Simulation summary

DFT (PBEsol) gives Sb substituting for Si at the (103)[010] symmetric tilt grain boundary in C11b MoSi2 (one solute atom per 0.99 nm²) (remark: not checked against measurements) a min E_seg vs. substitutional solute in bulk MoSi2 (E_seg < 0: segregation favored) of -0.07 eV.